Calculated properties

Compound, Symmetry, System, Theory, Remark, Result
PdScLiGe, No. 216, -, PBEsol+DMFT, -, largest lasting moment of a d shell in the paramagnet 0.000 μB; largest instantaneous moment of a d shell 0.767 μB
MnPt, No. 123, (100)-plane biaxial strain: +1%, PBEsol+DMFT, -, largest lasting moment of a d shell in the paramagnet 3.790 μB; largest instantaneous moment of a d shell 3.915 μB
MnCrAs, No. 129, -, PBEsol+DMFT, -, largest lasting moment of a d shell in the paramagnet 2.156 μB; largest instantaneous moment of a d shell 2.805 μB
PtPdCo6Cr8, No. 10, -, PBEsol+DMFT, -, largest lasting moment of a d shell in the paramagnet 3.333 μB; largest instantaneous moment of a d shell 3.635 μB
AlCr, No. 221, -, PBEsol+DMFT, -, largest lasting moment of a d shell in the paramagnet 2.738 μB; largest instantaneous moment of a d shell 3.167 μB
Ru6FeW, No. 123, sheared by +2.25% between the [001] and [110] axes, PBEsol+DMFT, not the ground state, largest lasting moment of a d shell in the paramagnet 1.173 μB; largest instantaneous moment of a d shell 2.160 μB; mass enhancement of the quasiparticles 1.622
Sn2AgPd2Au, No. 156, -, PBEsol+DMFT, -, largest lasting moment of a d shell in the paramagnet 0.010 μB; largest instantaneous moment of a d shell 0.654 μB; mass enhancement of the quasiparticles 1.009
Ni6PtFe5, No. 71, -, PBEsol+DMFT, -, largest lasting moment of a d shell in the paramagnet 2.324 μB; largest instantaneous moment of a d shell 2.632 μB
BiGaNi2Hf2, No. 115, with the lattice vectors of Hf2Pt2GaBi, PBEsol+DMFT, -, largest lasting moment of a d shell in the paramagnet 0.017 μB; largest instantaneous moment of a d shell 1.015 μB
γ-FeSi2, -, "biaxially strained by +1.5% in the (111) plane, cell otherwise fixed", PBEsol+DMFT, -, largest lasting moment of a d shell in the paramagnet 0.335 μB; largest instantaneous moment of a d shell 1.624 μB; mass enhancement of the quasiparticles 1.377
VHfSb, No. 139, (110)-plane biaxial strain: +1%, PBEsol+DMFT, -, largest lasting moment of a d shell in the paramagnet 0.249 μB; largest instantaneous moment of a d shell 1.856 μB; mass enhancement of the quasiparticles 1.232
Zn2V3, No. 139, -, PBEsol+DMFT, -, largest lasting moment of a d shell in the paramagnet 0.355 μB; largest instantaneous moment of a d shell 1.979 μB; mass enhancement of the quasiparticles 1.407
SnTaTi2, No. 131, (001)-plane biaxial strain: +2%, PBEsol+DMFT, -, largest lasting moment of a d shell in the paramagnet 0.376 μB; largest instantaneous moment of a d shell 1.685 μB; mass enhancement of the quasiparticles 1.280
Bi2ZnTi6, No. 189, with the lattice vectors of Zr6ZnBi2, PBEsol+DMFT, -, largest lasting moment of a d shell in the paramagnet 0.366 μB; largest instantaneous moment of a d shell 1.774 μB; mass enhancement of the quasiparticles 1.425
Pd2Ir, No. 139, external pressure of 8 GPa, PBEsol+DMFT, -, largest lasting moment of a d shell in the paramagnet 0.055 μB; largest instantaneous moment of a d shell 0.767 μB; mass enhancement of the quasiparticles 1.056
ordered PbCuCrTe0.5S2.5, No. 6, -, PBEsol+DMFT, -, largest lasting moment of a d shell in the paramagnet 3.217 μB; largest instantaneous moment of a d shell 3.424 μB
PtNiF2, R-3m, -, PBEsol+DMFT, -, largest lasting moment of a d shell in the paramagnet 1.925 μB; largest instantaneous moment of a d shell 1.944 μB
L21 AlCu2Ti, -, -, PBEsol+DMFT, -, largest lasting moment of a d shell in the paramagnet 0.142 μB; largest instantaneous moment of a d shell 1.661 μB; mass enhancement of the quasiparticles 1.148
Ni4Co, No. 87, -, PBEsol+DMFT, -, largest lasting moment of a d shell in the paramagnet 1.264 μB; largest instantaneous moment of a d shell 1.744 μB; mass enhancement of the quasiparticles 2.593
Mn2Fe2Pt3, Imm2, -, PBEsol+DMFT, -, largest lasting moment of a d shell in the paramagnet 2.141 μB; largest instantaneous moment of a d shell 2.851 μB
Ta8Co, I4/mmm, -2% biaxial strain in the (001) plane, PBEsol+DMFT, -, largest lasting moment of a d shell in the paramagnet 0.217 μB; largest instantaneous moment of a d shell 1.503 μB; mass enhancement of the quasiparticles 1.056
NiAu5As, No. 123, -, PBEsol+DMFT, -, largest lasting moment of a d shell in the paramagnet 0.551 μB; largest instantaneous moment of a d shell 0.995 μB; mass enhancement of the quasiparticles 1.881
Al2CuPt2CoTi2, No. 115, sheared by +1.5% between the [001] and [100] axes, PBEsol+DMFT, not the ground state, largest lasting moment of a d shell in the paramagnet 1.316 μB; largest instantaneous moment of a d shell 1.690 μB
Co3MnLa2P4, No. 115, with the lattice vectors of La2MnIr3P4, PBEsol+DMFT, -, largest lasting moment of a d shell in the paramagnet 2.982 μB; largest instantaneous moment of a d shell 3.269 μB
Cu3Pd2Co2, No. 44, uniaxial [100] strain of +1%, PBEsol+DMFT, -, largest lasting moment of a d shell in the paramagnet 1.717 μB; largest instantaneous moment of a d shell 1.891 μB
Mg2In3MnS8, R-3m, at 1 GPa, PBEsol+DMFT, -, largest lasting moment of a d shell in the paramagnet 3.985 μB; largest instantaneous moment of a d shell 4.107 μB
Pd2Nb, No. 71, "uniaxial ε_[100] = +3%, ε_⊥ = 0", PBEsol+DMFT, -, largest lasting moment of a d shell in the paramagnet 0.147 μB; largest instantaneous moment of a d shell 1.777 μB; mass enhancement of the quasiparticles 1.131
BaFeRhO6, P312, at 1.5 GPa, PBEsol+DMFT, -, largest lasting moment of a d shell in the paramagnet 2.333 μB; largest instantaneous moment of a d shell 2.760 μB
Co3Fe, No. 221, with the lattice vectors of TiCo3, PBEsol+DMFT, -, largest lasting moment of a d shell in the paramagnet 2.021 μB; largest instantaneous moment of a d shell 2.491 μB
Ba3NiO4, R-3c, -0.5% biaxial strain in the (0001) plane, PBEsol+DMFT, -, largest lasting moment of a d shell in the paramagnet 1.876 μB; largest instantaneous moment of a d shell 1.922 μB
Cr6Fe7, No. 166, (0001)-plane biaxial strain: -1%, PBEsol+DMFT, -, largest lasting moment of a d shell in the paramagnet 0.567 μB; largest instantaneous moment of a d shell 2.208 μB; mass enhancement of the quasiparticles 1.569
Re3TaTi, No. 42, -, PBEsol+DMFT, -, largest lasting moment of a d shell in the paramagnet 0.032 μB; largest instantaneous moment of a d shell 1.593 μB; mass enhancement of the quasiparticles 1.024